Computed values

r2SCAN+U predicts that trigonal Ba<sub>3</sub>CrNb<sub>2</sub>O<sub>9</sub> in P-3m1 (calculated at 300 K) (remark: metallic, and in good metals electrons carry most of the heat; the lattice part leaves out scattering by electrons, so may be too high) has a κ<sub>L</sub>,a of 9.5 W/(m K), a LTC along the b-axis of 9.5 W/(m K) and a κ<sub>ph</sub> ∥ c of 9.6 W/(m K).
HSE06 + SOC predicts that hole carriers in B20 AlPt has a maximum power factor divided by relaxation time at 300 K of 11 ×10¹⁰ W/(m K² s), a maximum power factor divided by relaxation time at 600 K of 32 ×10¹⁰ W/(m K² s) and a maximum power factor divided by relaxation time at 900 K of 49 ×10¹⁰ W/(m K² s).